{"formula": "MgSe2", "sg": "Pnnm", "xc": "r²SCAN", "volume per atom [Å³/atom]": 23.2}
{"formula": "Ti2VC3", "sg": "P-3m1", "xc": "r²SCAN", "D_calc [g/cm3]": 5.22, "formation energy ΔEcp relative to the most competing phases [meV/atom]": 15, "E_coh [eV atom⁻¹]": 6.99, "electronic density of states at the Fermi level N(EF) [per eV per atom]": 0.35}
{"formula": "KZn3InSe5", "sg": "P212121", "xc": "r²SCAN", "D_calc [g/cm3]": 4.90, "formation energy ΔEcp relative to the most competing phases [meV/atom]": 80, "E_coh [eV atom⁻¹]": 2.91}
{"formula": "Li3Ca2PN4", "sg": "P21", "xc": "r²SCAN", "volume per atom [Å³/atom]": 11.3}
{"formula": "TlAg8V7F48", "sg": "P21/m", "xc": "r²SCAN", "remark": "the magnetic order is undecided", "largest local moment [μB]": 0.53, "Js [T]": 0.00, "E(lowest non-FM order) − E(FM) [meV per magnetic atom]": -1}
{"formula": "Cs12LiAg5BiTa5Te20Se4", "sg": "F222", "xc": "r2SCAN+rVV10", "net magnetization [μ_B/atom]": 0.00}
{"formula": "ThRu2Si2", "sg": "I4/mmm", "xc": "r²SCAN", "rms electron velocity at the Fermi level [10⁵ m/s]": 5.50, "Drude plasma frequency for E ∥ a [eV]": 3.59, "b-axis plasma frequency [eV]": 3.59, "plasma frequency ωp along c [eV]": 5.92}
{"formula": "In3BO3", "sg": "P63/m", "xc": "r²SCAN", "D_calc [g/cm3]": 5.90, "formation energy ΔEcp relative to the most competing phases [meV/atom]": 147, "E_coh [eV atom⁻¹]": 4.62, "electronic density of states at the Fermi level N(EF) [per eV per atom]": 0.20}